Computed values

GFN1-xTB (tight binding) gives SnGe (P-3m1) (at 2 GPa) (remark: without LO-TO splitting) a highest zone-center phonon of 238 cm⁻¹.

BEEF-vdW gives Mo2STe3 (P-3m1) (remark: without LO-TO splitting) a highest zone-center phonon of 385 cm⁻¹.

DFT (r2SCAN) gives orthorhombic Y2Rh2Cu (Immm) (remark: without LO-TO splitting) a highest zone-center phonon of 222 cm⁻¹.

DFT (r2SCAN) predicts that Sc2NiGa3 (P3m1) (remark: without LO-TO splitting) has a highest zone-center phonon of 252 cm⁻¹.

rVV10 gives rhombohedral MgVI4 (R-3m) (under uniaxial strain of +1.2% in the [11-20] direction) (remark: without LO-TO splitting) a highest zone-center phonon of 265 cm⁻¹.

MACE-MPA-0 (machine-learned potential) predicts that CrMoNi8 (P4/m) (remark: without LO-TO splitting) has a highest zone-center phonon of 242 cm⁻¹.

DFT-PBEsol predicts that triclinic ordered Cs0.25Rb0.75HSe (P1) (under uniaxial strain of -2% in the [100] direction) (remark: without LO-TO splitting) has a highest zone-center phonon of 2280 cm⁻¹.

DFT (r2SCAN) predicts that brookite TiO2 (Pbca) (under uniaxial strain of +1.6% in the [001] direction) (remark: without LO-TO splitting) has a highest zone-center phonon of 849 cm⁻¹. Measurements on unstrained TiO2 (rutile, P42/mnm) find a highest zone-centre phonon of 826 cm⁻¹ (Raman-active B2g mode).